Relaxed structures from a DFT study of AlH(CH3)2 adsorbed on Al-terminated Al3Ta(110) precovered with 17.9 Ta per nm²

They can include metastable forms and reference structures, such as a clean host or a free molecule. Learned potentials proposed many of the starting structures, and made any amorphous part.

A slab (Al67C2H7Ta43), relaxed in rev-vdW-DF2 with the first 48 atoms held:
119
Lattice="10.8783 0 0 -2.7196 12.8247 0 0 0 27.5" pbc="T T F"
Al 1.36 2.138 6
Al 4.079 2.138 6
Al 6.799 2.138 6
Al 9.518 2.138 6
Al -1.36 6.412 6
Al 1.36 6.412 6
Al 4.079 6.412 6
Al 6.799 6.412 6
Al -1.36 10.687 6
Al 1.36 10.687 6
Al 4.079 10.687 6
Al 6.799 10.687 6
Al 0 0 7.36
Ta 2.72 0 7.36
Al 5.439 0 7.36
Ta 8.159 0 7.36
Ta 0 4.275 7.36
Al 2.72 4.275 7.36
Ta 5.439 4.275 7.36
Al 8.159 4.275 7.36
Al 0 8.55 7.36
Ta 2.72 8.55 7.36
Al 5.439 8.55 7.36
Ta 8.159 8.55 7.36
Al 1.36 2.138 8.72
Al 4.079 2.138 8.72
Al 6.799 2.138 8.72
Al 9.518 2.138 8.72
Al -1.36 6.412 8.72
Al 1.36 6.412 8.72
Al 4.079 6.412 8.72
Al 6.799 6.412 8.72
Al -1.36 10.687 8.72
Al 1.36 10.687 8.72
Al 4.079 10.687 8.72
Al 6.799 10.687 8.72
Ta 0 0 10.079
Al 2.72 0 10.079
Ta 5.439 0 10.079
Al 8.159 0 10.079
Al 0 4.275 10.079
Ta 2.72 4.275 10.079
Al 5.439 4.275 10.079
Ta 8.159 4.275 10.079
Ta 0 8.55 10.079
Al 2.72 8.55 10.079
Ta 5.439 8.55 10.079
Al 8.159 8.55 10.079
Al 1.361 6.412 11.44
Al 4.074 6.408 11.444
Al 6.796 6.407 11.449
Al -1.36 10.681 11.415
Al 1.36 10.693 11.434
Al 6.802 10.688 11.434
Al 1.363 2.147 11.529
Al 4.066 2.134 11.464
Al 6.799 2.137 11.455
Al 9.533 2.15 11.468
Al -1.357 6.408 11.451
Al 4.083 10.697 11.452
Al 0.002 8.545 12.749
Al 0.018 0.045 12.757
Al 5.438 0.019 12.808
Ta 8.179 0.009 12.804
Ta 0.006 4.308 12.825
Al 2.703 4.259 12.806
Ta 5.422 4.266 12.818
Al 8.165 4.27 12.787
Al 5.438 8.538 12.782
Ta 8.15 8.535 12.779
Ta 2.727 8.565 12.777
Ta 0 12.789 12.772
Al -1.391 10.632 14.118
Al 3.958 2.122 14.214
Al 6.786 2.124 14.217
Al 9.601 2.156 14.243
Al 4.097 6.437 14.19
Al 6.771 6.419 14.224
Al 1.35 6.469 14.182
Al 9.484 6.459 14.206
Al 6.758 10.626 14.159
Al 1.412 10.668 14.155
Al 4.075 10.705 14.221
Al 1.328 2.136 15.222
Ta 0.023 8.631 15.447
Ta 8.114 12.631 15.417
Ta 8.067 4.266 15.493
Ta 2.69 4.444 15.537
Ta 5.421 8.549 15.503
Ta 5.458 0.039 15.56
Ta 0.012 12.593 15.576
Ta 5.392 4.194 15.701
Ta -0.079 4.47 15.707
Ta 2.761 8.527 15.662
Ta 8.126 8.556 15.676
Ta 5.396 12.807 15.674
Ta 9.88 1.869 17.017
Ta 3.682 2.156 16.954
Ta 6.942 2.253 17.049
Ta 6.853 6.277 17.078
Ta 4.158 6.477 17.057
Ta 1.34 6.648 17.102
Ta -1.318 6.699 17.099
Ta -1.35 10.518 17.128
Ta 1.391 10.618 17.065
Ta 4.065 10.697 17.051
Ta 6.851 10.779 17.05
Ta 1.413 0.664 17.727
Ta 1.16 3.413 17.852
Al 9.266 4.219 18.12
C 8.413 2.367 19.03
C 8.388 5.961 19.147
H 7.375 1.956 19.198
H -0.115 4.123 19.21
H 9.105 1.53 19.28
H 7.283 6.182 19.262
H 8.923 6.896 19.432
H 8.524 3.037 19.909
H 8.551 5.32 20.038

A slab (Al67C2H7Ta43), relaxed in rev-vdW-DF2 with the first 48 atoms held:
119
Lattice="10.8783 0 0 -2.7196 12.8247 0 0 0 27.5" pbc="T T F"
Al 1.36 2.138 6
Al 4.079 2.138 6
Al 6.799 2.138 6
Al 9.518 2.138 6
Al -1.36 6.412 6
Al 1.36 6.412 6
Al 4.079 6.412 6
Al 6.799 6.412 6
Al -1.36 10.687 6
Al 1.36 10.687 6
Al 4.079 10.687 6
Al 6.799 10.687 6
Al 0 0 7.36
Ta 2.72 0 7.36
Al 5.439 0 7.36
Ta 8.159 0 7.36
Ta 0 4.275 7.36
Al 2.72 4.275 7.36
Ta 5.439 4.275 7.36
Al 8.159 4.275 7.36
Al 0 8.55 7.36
Ta 2.72 8.55 7.36
Al 5.439 8.55 7.36
Ta 8.159 8.55 7.36
Al 1.36 2.138 8.72
Al 4.079 2.138 8.72
Al 6.799 2.138 8.72
Al 9.518 2.138 8.72
Al -1.36 6.412 8.72
Al 1.36 6.412 8.72
Al 4.079 6.412 8.72
Al 6.799 6.412 8.72
Al -1.36 10.687 8.72
Al 1.36 10.687 8.72
Al 4.079 10.687 8.72
Al 6.799 10.687 8.72
Ta 0 0 10.079
Al 2.72 0 10.079
Ta 5.439 0 10.079
Al 8.159 0 10.079
Al 0 4.275 10.079
Ta 2.72 4.275 10.079
Al 5.439 4.275 10.079
Ta 8.159 4.275 10.079
Ta 0 8.55 10.079
Al 2.72 8.55 10.079
Ta 5.439 8.55 10.079
Al 8.159 8.55 10.079
Al 1.359 6.42 11.426
Al 4.077 6.413 11.438
Al 9.517 6.412 11.445
Al -1.36 10.678 11.432
Al 1.358 10.686 11.436
Al 6.802 10.691 11.446
Al 1.359 2.135 11.528
Al 4.069 2.129 11.456
Al 6.799 2.135 11.459
Al 9.53 2.141 11.463
Al 6.794 6.408 11.454
Al 4.083 10.696 11.452
Al 0.012 0.02 12.792
Al 5.435 0.008 12.785
Ta 8.175 0.013 12.83
Ta 0.004 4.311 12.783
Al 2.706 4.251 12.767
Ta 5.425 4.269 12.814
Al 8.163 4.269 12.788
Al -0.002 8.544 12.769
Ta 8.151 8.531 12.793
Ta 2.725 8.566 12.771
Al 5.439 8.559 12.781
Ta -0.004 12.782 12.778
Al 3.997 2.118 14.191
Al 6.779 2.135 14.224
Al 9.612 2.152 14.217
Al 6.797 6.407 14.23
Al 1.387 6.477 14.158
Al 4.123 6.463 14.172
Al 9.483 6.451 14.196
Al -1.392 10.606 14.168
Al 1.399 10.643 14.164
Al 6.77 10.648 14.188
Al 4.101 10.709 14.225
Al 1.367 2.138 15.143
Ta 2.777 4.436 15.445
Ta 8.116 4.235 15.522
Ta 0.013 8.558 15.502
Ta 5.445 8.567 15.499
Ta 8.122 12.658 15.496
Ta 2.74 12.809 15.5
Ta 0.007 4.496 15.598
Ta -0.003 12.59 15.579
Ta 5.453 4.247 15.706
Ta 8.139 8.532 15.721
Ta 2.756 8.56 15.663
Ta 8.139 0.147 15.756
Ta 3.709 2.148 16.916
Ta 9.961 2.206 17.014
Ta 4.098 6.453 17.035
Ta 6.785 10.709 17.041
Ta 6.59 2.057 17.092
Ta -1.352 6.439 17.123
Ta 6.821 6.375 17.09
Ta 1.352 6.591 17.106
Ta -1.372 10.544 17.149
Ta 1.343 10.598 17.079
Ta 4.051 10.756 17.05
Ta 1.395 0.76 17.713
Ta 1.398 3.526 17.728
Al 8.178 3.987 18.217
H 9.636 3.083 18.731
C 8.159 5.925 19.212
H 6.575 1.766 19.292
C 6.901 2.836 19.422
H 7.237 6.547 19.366
H 9.03 6.607 19.393
H 6.013 3.385 19.765
H 8.165 5.305 20.131
H 7.602 2.728 20.27

A slab (Al67C2H7Ta43), relaxed in rev-vdW-DF2 with the first 48 atoms held:
119
Lattice="10.8783 0 0 -2.7196 12.8247 0 0 0 27.5" pbc="T T F"
Al 1.36 2.138 6
Al 4.079 2.138 6
Al 6.799 2.138 6
Al 9.518 2.138 6
Al -1.36 6.412 6
Al 1.36 6.412 6
Al 4.079 6.412 6
Al 6.799 6.412 6
Al -1.36 10.687 6
Al 1.36 10.687 6
Al 4.079 10.687 6
Al 6.799 10.687 6
Al 0 0 7.36
Ta 2.72 0 7.36
Al 5.439 0 7.36
Ta 8.159 0 7.36
Ta 0 4.275 7.36
Al 2.72 4.275 7.36
Ta 5.439 4.275 7.36
Al 8.159 4.275 7.36
Al 0 8.55 7.36
Ta 2.72 8.55 7.36
Al 5.439 8.55 7.36
Ta 8.159 8.55 7.36
Al 1.36 2.138 8.72
Al 4.079 2.138 8.72
Al 6.799 2.138 8.72
Al 9.518 2.138 8.72
Al -1.36 6.412 8.72
Al 1.36 6.412 8.72
Al 4.079 6.412 8.72
Al 6.799 6.412 8.72
Al -1.36 10.687 8.72
Al 1.36 10.687 8.72
Al 4.079 10.687 8.72
Al 6.799 10.687 8.72
Ta 0 0 10.079
Al 2.72 0 10.079
Ta 5.439 0 10.079
Al 8.159 0 10.079
Al 0 4.275 10.079
Ta 2.72 4.275 10.079
Al 5.439 4.275 10.079
Ta 8.159 4.275 10.079
Ta 0 8.55 10.079
Al 2.72 8.55 10.079
Ta 5.439 8.55 10.079
Al 8.159 8.55 10.079
Al 4.069 2.126 11.449
Al 1.359 6.422 11.43
Al 4.075 6.415 11.448
Al 6.795 6.406 11.45
Al -1.359 10.675 11.431
Al 1.359 10.686 11.445
Al 6.802 10.689 11.434
Al 1.357 2.135 11.527
Al 6.8 2.139 11.457
Al 9.53 2.146 11.455
Al 9.517 6.411 11.454
Al 4.082 10.696 11.452
Al 0.012 0.013 12.771
Al 5.437 0.008 12.794
Ta 8.179 0.015 12.814
Ta 0.003 4.314 12.785
Al 2.701 4.252 12.754
Ta 5.416 4.265 12.812
Al 8.159 4.266 12.81
Al -0.002 8.541 12.778
Ta 8.152 8.536 12.788
Ta 2.727 8.567 12.787
Al 5.437 8.555 12.775
Ta -0.009 12.781 12.788
Al 3.998 2.103 14.176
Al 6.805 2.137 14.22
Al 9.618 2.15 14.188
Al 6.801 6.409 14.203
Al 1.405 6.471 14.165
Al 4.133 6.465 14.209
Al 9.489 6.459 14.225
Al -1.364 10.618 14.167
Al 1.413 10.652 14.184
Al 4.095 10.704 14.223
Al 6.783 10.664 14.164
Al 1.368 2.123 15.126
Ta 2.791 4.386 15.412
Ta 5.49 0.027 15.515
Ta 0.046 8.541 15.511
Ta 5.476 8.604 15.482
Ta 8.131 12.676 15.46
Ta 8.134 4.218 15.592
Ta 0.011 4.486 15.605
Ta 0.02 12.6 15.608
Ta 8.144 0.049 15.711
Ta 5.458 4.197 15.707
Ta 2.775 8.562 15.7
Ta 8.166 8.592 15.697
Ta 9.927 2.118 16.925
Ta 3.725 2.15 16.92
Ta 6.675 6.498 17.001
Ta 6.823 2.144 17.112
Ta 3.974 6.275 17.075
Ta 1.335 6.576 17.08
Ta -1.36 10.563 17.148
Ta 1.367 10.603 17.081
Ta 6.819 10.722 17.059
Ta 4.046 10.794 17.066
Ta 9.431 6.325 17.195
Ta 1.394 0.763 17.721
Ta 1.403 3.499 17.694
Al 7.757 4.453 18.393
H 6.482 5.754 18.768
H 6.585 1.907 19.285
H -0.977 6.314 19.35
C 7.111 2.869 19.541
C 9.252 5.404 19.513
H -0.916 4.634 19.853
H 7.956 2.547 20.17
H 6.37 3.375 20.186
H 8.629 5.715 20.371

A slab (Al67C2H7Ta43), relaxed in rev-vdW-DF2 with the first 48 atoms held:
119
Lattice="10.8783 0 0 -2.7196 12.8247 0 0 0 27.5" pbc="T T F"
Al 1.36 2.138 6
Al 4.079 2.138 6
Al 6.799 2.138 6
Al 9.518 2.138 6
Al -1.36 6.412 6
Al 1.36 6.412 6
Al 4.079 6.412 6
Al 6.799 6.412 6
Al -1.36 10.687 6
Al 1.36 10.687 6
Al 4.079 10.687 6
Al 6.799 10.687 6
Al 0 0 7.36
Ta 2.72 0 7.36
Al 5.439 0 7.36
Ta 8.159 0 7.36
Ta 0 4.275 7.36
Al 2.72 4.275 7.36
Ta 5.439 4.275 7.36
Al 8.159 4.275 7.36
Al 0 8.55 7.36
Ta 2.72 8.55 7.36
Al 5.439 8.55 7.36
Ta 8.159 8.55 7.36
Al 1.36 2.138 8.72
Al 4.079 2.138 8.72
Al 6.799 2.138 8.72
Al 9.518 2.138 8.72
Al -1.36 6.412 8.72
Al 1.36 6.412 8.72
Al 4.079 6.412 8.72
Al 6.799 6.412 8.72
Al -1.36 10.687 8.72
Al 1.36 10.687 8.72
Al 4.079 10.687 8.72
Al 6.799 10.687 8.72
Ta 0 0 10.079
Al 2.72 0 10.079
Ta 5.439 0 10.079
Al 8.159 0 10.079
Al 0 4.275 10.079
Ta 2.72 4.275 10.079
Al 5.439 4.275 10.079
Ta 8.159 4.275 10.079
Ta 0 8.55 10.079
Al 2.72 8.55 10.079
Ta 5.439 8.55 10.079
Al 8.159 8.55 10.079
Al -1.359 6.411 11.434
Al 1.361 6.421 11.429
Al 4.075 6.411 11.444
Al 6.796 6.404 11.45
Al -1.357 10.679 11.435
Al 6.801 10.685 11.437
Al 1.36 2.137 11.526
Al 4.067 2.129 11.465
Al 6.799 2.14 11.451
Al 9.53 2.147 11.454
Al 1.359 10.687 11.451
Al 4.082 10.692 11.459
Al 0.014 0.014 12.766
Al 5.435 0.003 12.788
Ta 8.175 0.011 12.804
Al 2.706 4.245 12.785
Ta 0.006 4.315 12.781
Ta 5.42 4.265 12.814
Al 8.162 4.266 12.789
Al 5.439 8.549 12.785
Ta 8.151 8.528 12.775
Al 0.001 8.553 12.771
Ta 2.728 8.566 12.798
Ta -0.003 12.79 12.791
Al 3.988 2.115 14.231
Al 6.806 2.146 14.202
Al 9.609 2.165 14.185
Al 6.788 6.394 14.22
Al 9.483 6.444 14.158
Al 1.401 6.485 14.159
Al 4.114 6.461 14.184
Al -1.372 10.623 14.185
Al 1.395 10.645 14.21
Al 6.774 10.641 14.167
Al 4.093 10.694 14.251
Al 1.355 2.157 15.155
Ta 8.126 12.691 15.442
Ta 5.497 0.04 15.515
Ta 8.131 4.259 15.519
Ta 2.769 4.43 15.483
Ta -0.015 8.504 15.495
Ta 5.452 8.541 15.507
Ta 0.007 4.521 15.586
Ta 0.016 12.646 15.623
Ta 8.159 0.08 15.681
Ta 5.457 4.213 15.696
Ta 8.129 8.51 15.669
Ta 2.753 8.555 15.725
Ta 9.862 2.158 16.925
Ta 3.671 2.174 17.037
Ta 6.846 2.186 17.042
Ta 6.8 10.681 17.002
Ta 6.821 6.333 17.062
Ta 4.077 6.384 17.052
Ta -1.364 6.47 17.083
Ta -1.41 10.534 17.107
Ta 1.255 10.65 17.104
Ta 4.078 10.816 17.128
Ta 1.373 6.563 17.156
Ta 1.324 0.79 17.729
Ta 1.317 3.532 17.734
Al 2.541 12.774 18.253
H 1.337 11.579 18.829
C 5.219 1.86 19.116
H 4.348 2.573 19.132
H 6.14 2.513 19.159
H 4.606 10.805 19.259
C 4.044 11.779 19.386
H 4.828 12.509 19.636
H 5.181 1.457 20.146
H 3.441 11.566 20.287

A slab (Al67C2H7Ta43), relaxed in rev-vdW-DF2 with the first 48 atoms held:
119
Lattice="10.8783 0 0 -2.7196 12.8247 0 0 0 27.5" pbc="T T F"
Al 1.36 2.138 6
Al 4.079 2.138 6
Al 6.799 2.138 6
Al 9.518 2.138 6
Al -1.36 6.412 6
Al 1.36 6.412 6
Al 4.079 6.412 6
Al 6.799 6.412 6
Al -1.36 10.687 6
Al 1.36 10.687 6
Al 4.079 10.687 6
Al 6.799 10.687 6
Al 0 0 7.36
Ta 2.72 0 7.36
Al 5.439 0 7.36
Ta 8.159 0 7.36
Ta 0 4.275 7.36
Al 2.72 4.275 7.36
Ta 5.439 4.275 7.36
Al 8.159 4.275 7.36
Al 0 8.55 7.36
Ta 2.72 8.55 7.36
Al 5.439 8.55 7.36
Ta 8.159 8.55 7.36
Al 1.36 2.138 8.72
Al 4.079 2.138 8.72
Al 6.799 2.138 8.72
Al 9.518 2.138 8.72
Al -1.36 6.412 8.72
Al 1.36 6.412 8.72
Al 4.079 6.412 8.72
Al 6.799 6.412 8.72
Al -1.36 10.687 8.72
Al 1.36 10.687 8.72
Al 4.079 10.687 8.72
Al 6.799 10.687 8.72
Ta 0 0 10.079
Al 2.72 0 10.079
Ta 5.439 0 10.079
Al 8.159 0 10.079
Al 0 4.275 10.079
Ta 2.72 4.275 10.079
Al 5.439 4.275 10.079
Ta 8.159 4.275 10.079
Ta 0 8.55 10.079
Al 2.72 8.55 10.079
Ta 5.439 8.55 10.079
Al 8.159 8.55 10.079
Al 1.359 6.423 11.427
Al 4.077 6.413 11.444
Al -1.359 10.674 11.434
Al 1.358 10.689 11.44
Al 4.083 10.697 11.45
Al 6.802 10.686 11.438
Al 1.357 2.132 11.524
Al 4.069 2.127 11.456
Al 6.799 2.141 11.46
Al 9.528 2.145 11.451
Al 6.795 6.403 11.463
Al 9.515 6.412 11.45
Al 0.012 0.004 12.767
Al 5.437 0.012 12.794
Ta 8.179 0.016 12.815
Al 2.703 4.248 12.757
Ta 0.004 4.313 12.758
Ta 5.419 4.267 12.823
Al 8.161 4.267 12.817
Al -0.003 8.545 12.774
Ta 8.15 8.527 12.802
Ta 2.727 8.571 12.777
Al 5.438 8.552 12.779
Ta -0.01 12.785 12.793
Al 4.019 2.107 14.191
Al 6.799 2.14 14.232
Al 9.635 2.144 14.178
Al 1.399 6.476 14.162
Al 4.129 6.468 14.185
Al 9.495 6.459 14.214
Al -1.375 10.609 14.174
Al 1.407 10.656 14.17
Al 4.1 10.705 14.217
Al 6.783 10.653 14.172
Al 6.8 6.405 14.256
Al 1.395 2.109 15.129
Ta 2.801 4.396 15.418
Ta 5.49 0.011 15.515
Ta 0.042 8.556 15.503
Ta 5.463 8.595 15.491
Ta 8.137 12.675 15.453
Ta 8.128 4.2 15.612
Ta 0.019 4.456 15.552
Ta 0.023 12.586 15.611
Ta 8.15 0.063 15.706
Ta 2.76 8.583 15.672
Ta 8.156 8.561 15.729
Ta 5.477 4.225 15.754
Ta 3.744 2.147 16.931
Ta 9.958 2.112 16.913
Ta 3.965 6.351 17.02
Ta 6.779 2.084 17.11
Ta 9.485 6.253 17.139
Ta 6.692 6.511 17.098
Ta 1.322 6.564 17.076
Ta 1.37 10.595 17.091
Ta 6.823 10.73 17.052
Ta 4.055 10.788 17.066
Ta -1.36 10.567 17.153
Ta 1.407 0.77 17.724
Ta 1.397 3.513 17.683
Al 7.771 4.409 18.385
H 9.235 5.319 18.85
H 7.23 1.685 19.234
H 6.447 6.99 19.288
C 6.555 5.875 19.396
C 7.352 2.762 19.535
H 5.569 5.474 19.681
H 8.241 2.691 20.188
H 6.48 2.994 20.168
H 7.206 5.821 20.289
